According to B3LYP-D4/C-PCM with 12 explicit outer waters, the aqueous [FeCl2(OH)(H2O)]⁻ ion (tetrahedral, quintet) has an average Fe–Cl bond length of 2.362 angstrom, a mean Fe–O(hydroxo) distance of 1.943 angstrom, an average Fe–OH₂ bond length of 2.089 angstrom, a number of solute–H···OH₂ hydrogen bonds to the outer waters of 3 and a number of hydrogen bonds accepted from outer-sphere water molecules of 5.